transition-state theory on HSE06-D3(BJ)//r²SCAN+rVV10 run on Si(100)-(2×1), with one OH and one H on each dimer, and every OH on the same side of the row, reaction O-H* + MoO2Cl2 → O-MoO2Cl* + HCl at a full inhibitor layer of (dimethylamino)trimethylsilane (bound by SiMe3(NMe2) + H* → SiC3H9* + C2H7N; 3.4 per nm²), less one molecule per cell,, 1.18 nm² cell, gas at 10 Pa (remark: not checked against measurements; an unconfirmed saddle; with estimated vibrations) finished: Arrhenius activation energy of the reaction from the adsorbed state (400 °C) = 0.90 eV, log10 of the rate constant of the reaction from the adsorbed state in s⁻¹ (400 °C) = 6.5, log10 of the reaction probability per collision (400 °C) = -4.8
ωB97X-D3(BJ) run on gaseous MnCl(CO)5, name: pentacarbonylchloromanganese finished: largest C-Mn-Cl angle = 180 degrees
PBE0-D3(BJ)//ωB97X-D3(BJ) run on dissociative ionization of gaseous Ir(NH₂)₃ to Ir(NH₂)₂⁺ + NH₂ + 2e⁻ by electron impact (remark: not checked against measurements; a ground state's spin is unsure) finished: thermochemical threshold energy at 0 K = 11.33 eV
ωB97M-V//ωB97X-D3(BJ) run on gaseous Al(NEtMe)2, name: bis(ethylmethylamido)aluminium (remark: not checked against measurements) finished: vertical ionization energy = 6.99 eV, adiabatic ionization energy = 5.49 eV, vertical electron affinity = 0.82 eV, adiabatic electron affinity = 1.31 eV, anion vertical detachment energy = 1.62 eV
DFT (LDA) run on HfO₂:La (Pca2₁, 6.25% cation-site substitution, 1.56% of O sites vacant for charge balance), at zero stress, single quasirandom Hf₃₀La₂O₆₃ supercell without domain walls, tensor axes: 1 long axis, 3 along P (P = 0 in fluorite) (remark: not checked against measurements) finished: elastic constant C11 = 390 GPa, elastic constant C22 = 380 GPa, elastic constant C33 = 376 GPa, elastic constant C23 = 133 GPa, elastic constant C13 = 128 GPa, elastic constant C12 = 157 GPa
ωB97M-V//ωB97X-D3(BJ) run on gas-phase electron-impact dissociative ionization e + SiF₂I₂ → SiF₂I⁺ + I + 2e (remark: not checked against measurements) finished: thermochemical threshold energy at 0 K = 11.21 eV
CCSD(T)//PBE0-D3(BJ) run on gas-phase reaction Si(OMe)3(SH) → Si(OMe)3 + SH (remark: not checked against measurements) finished: bond dissociation enthalpy at 298 K = 405.2 kJ/mol
HSE06 (partly with r²SCAN force constants) + T-matrix and Boltzmann transport run on zinc-blende GeSi (F-43m), Zr on Si's site, ordered model, neutral, Zr relaxed off the site, 1e20 defects/cm³ (remark: the same calculation in r2SCAN missed its lab check; from a small supercell, whose images affect the defect strongly; the real, disordered material conducts heat much less well) finished: lattice thermal conductivity at 300 K (with only the defect's mass change) = 76.6 W/(m K), lattice thermal conductivity at 300 K (with only the defect's force-constant change) = 41.0 W/(m K)
LAK on r²SCAN geometries run on amorphous InGaZnO₄, O atom (bonded to 1 Ga and 3 Zn at 1.87 to 2.15 Å), sample 2, generated by quenching, no defect introduced (remark: such values missed their lab check; a learned potential made the glass) finished: quadrupole coupling C_Q of ¹⁷O = 2.49 MHz
LC-ωPBE-D3(BJ)/SMD//B3LYP-D4 run on oxidation of Si(GeH₃)(SiH₃)(OH)-SiH₃ (a cluster analogue of SiGe) at its Si-Si linkage by H₂O₂ in aqueous media, stepwise oxidative pathway, 1 M etchant, 3 added explicit waters (remark: this method missed its lab check) finished: Gibbs energy barrier at 25 °C (largest rise from the reactants or any minimum reached first) = 126.4 kJ/mol, log10 of the Eyring rate per bond in s⁻¹ (25 °C, 1 mol/L of etchant) = -9.3
RPBE//rev-vdW-DF2 run on the reaction IrF6* + AlH3* → IrF5* + AlH3F* on Ir(111) (remark: a bond is so stretched that an adsorbate may be little more than its pieces; the barrier may be far too high, as the path may not begin at the reactant's lowest pose) finished: activation barrier from the separately adsorbed reactants = 0.91 eV
DFT-HSE06 run on O vacancy near the amorphous HfO₂/amorphous In₃GaZn₂O₈ interface, 4.3 Å deep in the a-HfO₂ layer measured from interface 2, bonded to 3 Hf (remark: one site in one model; one charge is only metastable; a lower structure may be missing; this method missed its lab check) finished: transition level above valence band of amorphous In3GaZn2O8 (+2/0) = 4.38 eV, transition level below conduction band of amorphous In3GaZn2O8 (+2/0) = -2.12 eV, transition level above valence band of amorphous HfO2 (+2/0) = 4.30 eV, transition level below conduction band of amorphous HfO2 (+2/0) = 1.25 eV
binary-encounter-Bethe (BEB) theory on Hartree-Fock orbitals with an ωB97M-V threshold run on gaseous Ir(CO)3(NO), name: tricarbonyl(nitrosyl)iridium (remark: not checked against measurements; Hartree-Fock's electronic state may differ from DFT's) finished: peak total electron-impact ionization cross section = 15.3 Å², electron energy at the peak of the ionization cross section = 92 eV
HISS run on Si_db (back-bonded to two Si and one O) in the vicinity of the interface of HfO₂/SiO₂ on a Si(001) substrate (model no. 2), 0.6 Å deep in Si, interface 4, bottom Si(001)/SiO₂ interface (remark: one site in one model; shallow levels aren't counted) finished: stable charge with the Fermi level at the VBM of Si = 1 e, stable charge with the Fermi level at the CBM of Si = 0.00 e
binary-encounter-Bethe (BEB) theory on Hartree-Fock orbitals with an ωB97M-V threshold run on gaseous RuF2Cl2, name: dichlorodifluororuthenium (remark: not checked against measurements; Hartree-Fock's electronic state may differ from DFT's; a ground state's spin is unsure) finished: total electron-impact ionization cross section at 12 eV = 0.0619 Å², total electron-impact ionization cross section at 15 eV = 0.609 Å², total electron-impact ionization cross section at 20 eV = 2.61 Å², total electron-impact ionization cross section at 30 eV = 6.26 Å², total electron-impact ionization cross section at 50 eV = 9.77 Å², total electron-impact ionization cross section at 70 eV = 10.9 Å²
ωB97M-V/SMD//B3LYP-D4 with 12 explicit outer waters and a learned potential's vibrations run on aqueous conversion of [Ce(HO2)(OH)(H2O)5]⁺ (dodecahedral, doublet, ligand bound by 1 O and 1 OH, protonated at coordinated O) to [Ce(HO2)(OH)(H2O)4]⁺ (pentagonal bipyramidal, doublet, ligand bound by 1 O and 1 OH, protonated at coordinated O), balanced by liquid water; ligand, in any protonation state: peroxide (remark: not checked against measurements; unsure by about 10 kJ/mol) finished: standard Gibbs energy change at 25 °C = 16.0 kJ/mol
PBE0-D3(BJ)//ωB97X-D3(BJ) run on gas-phase dissociative ionization e⁻ + Mg(thd) → Mg + thd⁺ (rearranged) + 2 e⁻, thd: 2,2,6,6-tetramethyl-3,5-heptanedionato (remark: not checked against measurements) finished: thermochemical threshold energy at 0 K = 9.54 eV
DFT-HSE06 run on monoclinic HfO₂, Ti–F defect pair (Ti_Hf–F_O), lowest-energy structure taken separately for each charge (remark: not checked against measurements) finished: change in formation energy at a hydrostatic volume change of -1.5% (charge +1, Fermi level at the valence band top) = -104 meV, change in formation energy at a hydrostatic volume change of +1.5% (charge +1, Fermi level at the valence band top) = 85 meV, change in formation energy at -2% biaxial strain in the (001) plane (charge +1, Fermi level at the valence band top) = -297 meV, change in formation energy at +2% biaxial strain in the (001) plane (charge +1, Fermi level at the valence band top) = 167 meV, change in formation energy at -1% strain under uniaxial stress along [100] (charge +1, Fermi level at the valence band top) = -54 meV, change in formation energy at +1% strain under uniaxial stress along [100] (charge +1, Fermi level at the valence band top) = 51 meV
DFT-HSE06 run on corundum (Al₂O₃), Hf substitutional on Al (Hf_Al), uncharged, spin magnetic moment 1 μB (remark: the force constants are rough) finished: stretching force constant between Hf and O (the nearest O) = 12.2 eV/Å², stretching force constant between Hf and O (the 2nd nearest O) = 11.1 eV/Å², stretching force constant between Hf and O (the 3rd nearest O) = 10.2 eV/Å², stretching force constant between Hf and O (the 4th to 5th nearest O) = 7.9 eV/Å², stretching force constant between Hf and O (the 6th nearest O) = 7.7 eV/Å²
r²SCAN with HSE06 band edges run on anatase TiO₂ (I4₁/amd, no. 141), Pb substitutional on Ti (Pb_Ti), under the most favourable growth conditions for the dopant, Δμ_Pb = -1.73 eV and Δμ_Ti = -7.8 eV relative to the elemental phases (remark: not checked against measurements) finished: formation energy with Fermi level at valence band top (charge 0) = 2.10 eV, formation energy with Fermi level in mid gap = 2.10 eV
DFT-PBEsol run on a single Rh adatom at a B step (with a triangular microfacet), with Ni in every second site of its edge, of Rh(111) (remark: functionals disagree on its spin; the added element's arrangement is assumed) finished: distance to the nearest Rh atom (at the step's foot) = 2.49 Å, Bader charge (at the step's foot) = -0.04 e, magnitude of its Hirshfeld spin moment (at the step's foot) = 0.00 μB
r²SCAN on r²SCAN+rVV10 geometries run on (0001) surface of β-Si₃N₄ with NH₂ and NH coverages of 6.0 and 6.0 nm⁻², adsorbed product of the step N-AlEt2* + NH3 → N-AlEt(NH2)* + C2H6 (earlier: AlEt3 monomer binds at N-H and loses Et as C2H6), θ = 0.67 nm⁻² (remark: the product may have lower forms) finished: shift of the vacuum level by the adsorbate (relative to the adsorbate-free surface) = 0.30 eV
r²SCAN ΔSCF run on amorphous Al₂O₃ capacitor with TaN(001) electrodes and 4.8 excess O atoms per nm², N atom (bonded to 5 Ta at 2.07 to 2.34 Å; 2.3 Å from the defect's centre; 4.0 Å into the electrode from the electrode's outer plane) at interstitial O (3.3 Å into the electrode from the electrode's outer plane) in a stack (remark: atoms' shifts narrowly missed their lab check; one small model of the interface; the stack has a lower, rebuilt form; includes a wider rearrangement of the stack) finished: core-level N 1s binding-energy shift (relative to the same atom without the defect) = -1.09 eV
DFT-r2SCAN run on amorphous indium-gallium oxide (1:1 In:Ga), In atom (neighbours O at 2.00, 2.05, 2.07 and 2.11 Å; nearest metal In at 3.16 Å; 2.55 Å from the defect) at interstitial H (charge +1; as a hydroxyl; nearest metals In at 2.6 Å, In at 2.7 Å, Ga at 2.8 Å, In at 2.8 Å and Ga at 2.9 Å) (remark: such values missed their lab check, which had only other elements; a learned potential made the glass) finished: quadrupole coupling C_Q of ¹¹⁵In = 302 MHz, field-gradient asymmetry η = 0.45